DFT results

According to MACE-MPA-0 (machine-learned potential), a Br dopant on a Te site (next to 3 Hf) in a sheet of Hf3Se6SnTe2 (substitution level 1/6) has a substitutional energy of -1.32 eV.

At the r2SCAN level, an Ir dopant on a Sb site (site 1 of 2) in weberite-type calcium pyroantimonate (substitution level 1/8) shows a total spin moment m_s of the cell of 2 μ_B.

At the MACE-MPA-0 (machine-learned potential) level, MoW5Ir4Ni2 (space group Cm) shows a polycrystalline transverse sound velocity of 2.226 km/s and a θ_D from the mean sound velocity of 306.3 K.

At the vdW-DF2 level, monoclinic LaNa2S2Te2Y (space group P2/m, monoclinic) shows a Hill shear modulus of 19.24 GPa, an aggregate Young's modulus Y (VRH) of 47.66 GPa, a VRH Poisson's ratio of 0.238, an aggregate compressional wave velocity V_P of 3.770 km/s, a polycrystalline transverse sound velocity of 2.209 km/s and a θ_D from the mean sound velocity of 231.6 K.